Computed values

| Formula | System | Theory | Remark | Result |
|---|---|---|---|---|
| P–O bond cleavage in PO(OH)2-OPO(OH)2 (a cluster model of phosphosilicate glass) by HF2⁻ in aqueous solution | plus 3 explicit H2O, etchant conc. 1 M, proceeding associatively | ωB97M-V/SMD//B3LYP-D4 | this method missed its lab check | Gibbs energy change from the separated reactants to the first intermediate (adduct) at 25 °C 9.9 kJ/mol |
| the aqueous cleavage of the Hf-N bond of Hf(NH2)3-NHHf(NH2)3 (a cluster model of a nitrogen-rich nitride of Hf) by F⁻ | 3 further explicit waters, etchant at 1 mol/L, a path on which the metal first binds the new group | r2SCAN-D4/SMD//B3LYP-D4 | this method missed its lab check; includes the metal's uptake of water; the metal may hold too few waters; forms with a further bridge, which can be much lower, were left out | relative Gibbs energy of intermediate 1 (bond intact, new group other than H2O on the metal center, 25 °C, separated reactants = 0) -329.7 kJ/mol; G(TS2) − G(separated reactants) for H transfer at 25 °C -308.8 kJ/mol; relative Gibbs energy ΔG of INT2 (bond uncleaved, incoming non-water group bound to the metal, 25 °C, separated reactants as zero) -308.9 kJ/mol; ΔG(TS3, Hf–N cleavage) vs. separated reactants at 25 °C -279.1 kJ/mol |
| cleavage of the In–As bond by H3PO4 in water for the InCl2(H2O)-AsH2 cluster model of InAs | 3 additional explicit waters, etchant concentration 1 mol/L, via initial coordination of the entering group to the metal | LC-ωPBE-D3(BJ)/SMD//B3LYP-D4 | this method missed its lab check; includes the metal's uptake of water; the metal may hold too few waters | relative Gibbs energy of intermediate 1 (bond intact, new group other than H2O on the metal center, 25 °C, separated reactants = 0) -14.6 kJ/mol; ΔG(TS2, 2 H transfers) vs. separated reactants at 25 °C 45.0 kJ/mol |
| HF2⁻ attack, with NH4⁺ present, on the B-O bond of the BSG cluster B(OH)2-OSi(OH)3 in water | 3 additional explicit water molecules, 1 M preassociated etchant, associative pathway | ωB97M-V/C-PCM//B3LYP-D4 | this method missed its lab check | Gibbs energy change from the separated reactants to the first intermediate (adduct) at 25 °C 6.7 kJ/mol |
| the aqueous oxidation of the Si-H bond of SiF3-H by H2O2 with NH3 | 3 further explicit waters, etchant at 1 mol/L, its parts already together, multistep oxidation | r2SCAN-D4/SMD//B3LYP-D4 | this method missed its lab check | Gibbs energy change from the separated reactants to the first intermediate (adduct) at 25 °C -23.3 kJ/mol; free energy of the second transition state (formation of the Si–O bond) relative to the isolated reactants at 25 °C -9.0 kJ/mol; Gibbs free energy of the second intermediate (adduct) relative to the separated reactants at 25 °C -17.1 kJ/mol; Gibbs energy of the third transition state relative to the separated reactants (H-O forms, Si-H breaks, O-O breaks and H transfer, 25 °C) -1.9 kJ/mol; Gibbs free energy change from the separated reactants to the product complex at 25 °C -484.1 kJ/mol |
| aqueous-phase Zr–O bond scission by HF + H3O⁺ in the ZrO2 model cluster Zr(OH)3-OZr(OH)3 | 3 additional explicit water molecules, 1 M preassociated etchant, incoming ligand binds to the metal first | ωB97M-V/C-PCM//B3LYP-D4 | this method missed its lab check; includes the metal's uptake of water; the metal may hold too few waters; forms with a further bridge, which can be much lower, were left out | relative Gibbs energy of intermediate 1 (bond intact, new group other than H2O on the metal center, 25 °C, separated reactants = 0) -224.6 kJ/mol; ΔG(TS2, 2 H transfers) vs. separated reactants at 25 °C -183.3 kJ/mol; relative Gibbs energy ΔG of INT2 (bond uncleaved, incoming non-water group bound to the metal, 25 °C, separated reactants as zero) -228.7 kJ/mol; ΔG(TS3, Zr–O cleavage) vs. separated reactants at 25 °C -169.6 kJ/mol |